Calculated properties

crystal, system, functional, remark, result
α-cristobalite SiO2(101) with 4.9 Si-H per nm², "etch step (*O)3SiH + HF(g) → (*O)2SiHF + *OH (HF breaking the Si-O back bond), A_cell = 1.63 nm²", HSE06-D3(BJ)//r2SCAN+rVV10 with a CCSD(T) cluster correction, r2SCAN+rVV10 missed its lab check on barriers, activation barrier relative to the adsorbed reactants 1.32 eV; transition-state energy relative to the separated reactants 1.06 eV; back-reaction barrier 0.92 eV
Si0.5Ge0.5(100) (2×1) reconstruction with one Cl on each atom of the dimers, "etch step (*Ge)(*GeCl)(*Si)SiCl + HCl(g) → (*GeCl)(*Si)SiCl2 + *GeH (HCl breaking the Si-Ge back bond), 1.22 nm² slab cell", r2SCAN+rVV10, this method missed its lab check on barriers; one random arrangement of the alloy, "activation barrier relative to the adsorbed state 1.62 eV; transition-state energy relative to the separated reactants 1.45 eV; transition-state energy relative to the final state, ETS − EFS 1.25 eV; overall barrier (largest rise from any state to a later one) 1.62 eV"
Si(001)-(2×1)-H surface, "reaction AsH3(g) + H* → AsH2* + H2(g) (exchange with a surface group; the two bonds swap partners) at a surface Si atom, in-plane supercell area 2.36 nm²", HSE06-D3(BJ)//r2SCAN+rVV10, not checked against measurements, "activation barrier relative to the adsorbed state 2.09 eV; transition-state energy relative to the separated reactants 1.76 eV; Eb,rev referenced to the adsorbed products 2.32 eV; energetic span of the reaction path, desorption included (largest rise from any state to a later one) 2.09 eV"